DFT results

Q: What does transition-state theory on optB88-vdW//r2SCAN+rVV10 give for the reaction O-H* + RuO4 → O-RuO3(OH)* on Si0.5Ge0.5(100) with OH on each dimer's Si and H on its Ge, on alternate sides of the row (1.22 nm² supercell, gas pressure 10 Pa) (remark: r2SCAN+rVV10 missed its lab check on sticking probabilities; a lower path may exist; a lower, reacted state exists; an electron probably moves on adsorption; one random arrangement of the alloy; the product can fall back, so it assumes a further step that takes 1 s; with estimated vibrations)?
A: The log10 of the net rate per site in s⁻¹ at 150 °C, ignoring competing reactions is -5.5, the log10 of the net rate per site in s⁻¹ at 250 °C, ignoring competing reactions is -7.0, the log10 of the net rate per site in s⁻¹ at 350 °C, ignoring competing reactions is -8.1 and the log10 of the net rate per site in s⁻¹ at 450 °C, ignoring competing reactions is -8.8.

Q: What does transition-state theory on optB88-vdW//r2SCAN+rVV10 give for the reaction [C2H5O]* + Mo(cht)(CO)3 → [C2H5O]Mo(cht)(CO)2* + CO (Mo(cht)(CO)3 = tricarbonyl(cycloheptatriene)molybdenum) at a full inhibitor layer of ethanol (bound by EtOH → C2H5O* + ½ H2; 6.7 per nm²), less one molecule per cell, on clean W(110) surface (1.48 nm² supercell, gas pressure 10 Pa) (remark: not checked against measurements; a spectator ligand has slipped on or left its metal; from a constrained structure, not a true saddle; other bonds change too; the reference layer relaxed to a lower form; the separated products may be too high; the top is only an upper limit; the top may be a constrained point on the way into the layer; with estimated vibrations)?
A: The log10 of the net rate per site in s⁻¹ at 150 °C, ignoring competing reactions is -21.2, the log10 of the net rate per site in s⁻¹ at 250 °C, ignoring competing reactions is -18.1 and the log10 of the net rate per site in s⁻¹ at 350 °C, ignoring competing reactions is -15.9.

Q: What does transition-state theory on rev-vdW-DF2//r2SCAN+rVV10 give for the reaction TiI4 → TiI3* + I* at a full inhibitor layer of aniline (bound by aniline → C6H6N* + ½ H2; 5.4 per nm²) on bare Cu(111) (1.48 nm² cell, gas at 10 Pa) (remark: not checked against measurements; from a constrained structure, not a true saddle; its electronic state is in doubt; the final products' energy is unknown; with estimated vibrations)?
A: The log10 of the net rate per site in s⁻¹ at 250 °C, ignoring competing reactions is -37.8, the log10 of the net rate per site in s⁻¹ at 400 °C, ignoring competing reactions is -29.5 and the log10 of the net rate per site in s⁻¹ at 550 °C, ignoring competing reactions is -24.2.

Task: estimate the transition-state theory on optB88-vdW//r2SCAN+rVV10 result for the reaction [C2H5S]* + Mo(CO)6 → [C2H5S]Mo(CO)5* + CO at a full inhibitor layer of diethyl sulfide (bound by Et2S → C2H5S* + C2H5*; 2.6 per nm²) on bare Mo(110) (1.54 nm² cell, gas at 10 Pa) (remark: not checked against measurements; from a constrained structure, not a true saddle; with estimated vibrations).
Answer: log10 of the net rate per site in s⁻¹ at 150 °C, ignoring competing reactions -9.1, log10 of the net rate per site in s⁻¹ at 250 °C, ignoring competing reactions -8.1 and log10 of the net rate per site in s⁻¹ at 350 °C, ignoring competing reactions -7.3

Q: What does transition-state theory on rev-vdW-DF2//r2SCAN+rVV10 give for the reaction O-H* + Ru(EtCp)(dmpd) → O-Ru(dmpd)* + EtCpH (Ru(EtCp)(dmpd) = (2,4-dimethylpentadienyl)(ethylcyclopentadienyl)ruthenium) on β-Si3N4(0001) with 6.0 OH and 6.0 NH per nm² (1.50 nm² cell, gas at 10 Pa) (remark: this method missed its lab check on sticking probabilities; the slab has a lower form)?
A: The log10 of the net rate per site in s⁻¹ at 150 °C, ignoring competing reactions is -13.0, the log10 of the net rate per site in s⁻¹ at 250 °C, ignoring competing reactions is -9.6, the log10 of the net rate per site in s⁻¹ at 350 °C, ignoring competing reactions is -7.7 and the log10 of the net rate per site in s⁻¹ at 450 °C, ignoring competing reactions is -6.7.

Task: estimate the transition-state theory on rev-vdW-DF2//r2SCAN+rVV10 result for the reaction MoF6 → MoF5* + F* at a full inhibitor layer of butylphosphonic acid (bound by BuPO3H2 + OH* → PC4H10O3* + H2O; 5.4 per nm²) on a-Al2O3 with a surface OH coverage of 7.2 per nm² (1.11 nm² supercell, gas pressure 10 Pa) (remark: not checked against measurements; from a constrained structure, not a true saddle; one patch of a glass that a learned potential made; the final products' energy is unknown; the reference layer relaxed to a lower form; the slab has a lower form; with estimated vibrations).
Answer: log10 of the net rate per site in s⁻¹ at 250 °C, ignoring competing reactions -56.6, log10 of the net rate per site in s⁻¹ at 400 °C, ignoring competing reactions -44.3 and log10 of the net rate per site in s⁻¹ at 550 °C, ignoring competing reactions -36.4

Q: What does transition-state theory on optB88-vdW//r2SCAN+rVV10 give for the reaction Hf(NMe2)4 → C8H23HfN4* + H* (by C-H scission; Hf(NMe2)4 = tetrakis(dimethylamido)hafnium) at a full inhibitor layer of 1,3-diisopropylimidazol-2-ylidene (bound by IiPr → C9H15N2* + ½ H2; 1.9 per nm²), less one molecule per cell, on clean Ru(0001) surface (1.57 nm² supercell, gas pressure 10 Pa) (remark: not checked against measurements; assumes that the H is carried off; from a constrained structure, not a true saddle; the top may be a constrained point on the way into the layer; with estimated vibrations)?
A: The log10 of the net rate per site in s⁻¹ at 150 °C, ignoring competing reactions is 4.0, the log10 of the net rate per site in s⁻¹ at 250 °C, ignoring competing reactions is 2.5 and the log10 of the net rate per site in s⁻¹ at 350 °C, ignoring competing reactions is 1.0.

Q: What does transition-state theory on r2SCAN+rVV10 give for the reaction [C6H5N]H* + Ru(EtCp)(NC4H4) → [C6H5N]Ru(NC4H4)* + EtCpH (Ru(EtCp)(NC4H4) = (ethylcyclopentadienyl)(pyrrolyl)ruthenium) at a full inhibitor layer of aniline (bound by aniline → C6H6N* + ½ H2; 4.5 per nm²), less one molecule per cell, on bare TiN(100) (1.78 nm² cell, gas at 10 Pa) (remark: not checked against measurements; from a constrained structure, not a true saddle; the final products' energy is unknown; with estimated vibrations)?
A: The log10 of the net rate per site in s⁻¹ at 150 °C, ignoring competing reactions is -31.4, the log10 of the net rate per site in s⁻¹ at 250 °C, ignoring competing reactions is -25.6 and the log10 of the net rate per site in s⁻¹ at 350 °C, ignoring competing reactions is -21.6.